First-principles data

Ir₂RuHf (P4/mmm) by DFT-r2SCAN => R at λ = 450 nm 43 %, R at λ = 550 nm 56 %, R at λ = 633 nm 62 %, R at λ = 650 nm 62 %
In₄Pd₁₅Y (P4/mmm) by DFT-r2SCAN => ε′(633 nm) -5.8, ε_2 at 633 nm 31
BaAu2Al2 (I4/mmm) by DFT-r2SCAN => ε′(633 nm) -11, ε_2 at 633 nm 12
Ba₃Sb₂ (P-3m1) by r2SCAN+rVV10 shifted to the HSE06 gap => long-wavelength refractive index 2.96, electronic part of the relative permittivity (ε_el) 8.75, refractive index at 589 nm 3.25, long-wavelength birefringence 0.111, birefringence at a wavelength of 589 nm 0.102, absorption threshold for vertical transitions at α = 1 μm⁻¹ 1.14 eV
GaCuLa (Pnma) by DFT-r2SCAN => electron occupation of the 5d subshell per lanthanum atom 2.3, occupied La 5d band centre relative to E_F -2.17 eV, electron occupation of the 4f subshell per lanthanum atom 0.2, occupied La 4f band centre relative to E_F -1.46 eV, electron occupation of the 3d subshell per copper atom 9.6, occupied Cu 3d band centre relative to E_F -3.13 eV
Y2CuSe (Cmcm) by DFT-r2SCAN => Y-4d N(E_F) per eV per Y atom 0.75, Cu-3d N(E_F) per eV per Cu atom 0.078, Se-4p N(E_F) per eV per Se atom 0.072
NiRhIr6 (P4/mmm) by DFT-r2SCAN => nearest-neighbour spacing d(Ir–Ir) 2.68 Å, shortest Ni–Ir distance 2.68 Å, shortest Rh–Ir distance 2.70 Å
Cr₃Cu₂AsS₈ (R-3m) by DFT-r2SCAN (remark: metallic, and in good metals electrons carry most of the heat) => B/G ratio 2.16, v_l 6.01 km s⁻¹, transverse speed of sound 3.22 km s⁻¹, mean sound velocity v_m 3.59 km s⁻¹, Debye temperature θ_D 413 K, minimum lattice thermal conductivity κ_min 1.0 W m⁻¹ K⁻¹
V6ZnAl (Amm2) by DFT-r2SCAN => elastic modulus c11 260 GPa, elastic modulus c12 123 GPa, elastic modulus c13 42.1 GPa, elastic modulus c22 170 GPa, elastic modulus c23 99.8 GPa, elastic modulus c33 269 GPa
InMg₄Ba (Cmcm) by DFT-r2SCAN => shortest Mg–In distance 2.89 Å, nearest-neighbour spacing d(Mg–Mg) 2.94 Å, shortest Ba–Mg distance 3.57 Å
C₁₂H₄₄N₄O₁₆P₄ (P-1) by r2SCAN+rVV10 => shortest H–O distance 0.97 Å, shortest H–N distance 1.05 Å, shortest C–H distance 1.08 Å, shortest P–O distance 1.48 Å
RhCs₃O₃ (Cmcm) by r2SCAN+rVV10 => Bader volume averaged over Cs sites 33.9 Å^3, Bader volume averaged over Rh sites 21.3 Å^3, Bader volume averaged over O sites 16.8 Å^3
Tl2MgF4 (I4/mmm) by DFT-r2SCAN => average Bader charge of Tl 0.86 e, average Bader charge of Mg 1.79 e, average Bader charge of F -0.88 e
Ga₂Mn₆C (P4/mmm) by DFT-r2SCAN => atomic volume 13.3 Å3/atom
ScY₃Li₄Te₈ (R-3m) by r2SCAN+rVV10 => shortest Sc–Te distance 2.97 Å, shortest Li–Te distance 3.00 Å, shortest Y–Te distance 3.06 Å
Pu2I2Cl3 (C2/m) by r2SCAN+rVV10 => net magnetization 0.66 T